DFT results

Calculations on cubic NaLi2P in Fm-3m, No. 225 with DFT (r2SCAN) yield a cell volume per atom of 15.1 A^3/atom.
With DFT (r2SCAN), we obtain for monoclinic KCr2O4 in P2/m, No. 10 a ρ_calc of 3.74 g/cc, a signed distance to the hull of all other phases (positive above) of 57 meV atom⁻¹, a cohesive energy of the solid of 4.97 eV atom⁻¹ and a D(EF) of 0.55 per eV per atom.
Calculations on Na2Ca3Sb4 in P21/c with r2SCAN+rVV10 yield a calculated energy band gap of 0.70 eV.
With hybrid DFT (HSE06), we obtain for HgGaAlTe4 in I-4 a calculated minimum direct energy gap of 1.60 eV.
With r2SCAN+U, we obtain for Na8Cr7WO16 in P2/m a cell volume per atom of 10.4 A^3/atom.
Calculations on monoclinic NbSe2Br2 in C2/m, No. 12 with vdW-DF-cx yield a calculated ΔE (lowest direct gap − fundamental gap, free-standing 1L) of 0.02 eV, a monolayer ionization potential of 5.30 eV, a vacuum-level shift from one side of a freestanding layer to the other of 0.00 eV, a calculated band gap increase from bulk to freestanding monolayer of 0.45 eV and a 2D magnetization M2D of a freestanding layer of 0 μB per nm².
With DFT (r2SCAN), we obtain for monoclinic LiBe4AlN4 in P2/c, No. 13 a cell volume per atom of 6.9 A^3/atom.
With DFT (r2SCAN), we obtain for cubic BAsH2 in P2_13, No. 198 a cell volume per atom of 10.8 A^3/atom.